Simulation summary

[r2SCAN+D3(BJ)] V2Sn3S6Se4 (P3m1), +1% uniaxial strain along [11-20] (remark: doubtful: the cells may differ in a second way, such as a distortion that only some of them made, so their differences needn't come from the stated change): density of states N(E) averaged over approximately EF ± 0.4 eV = 0.275 states/eV per atom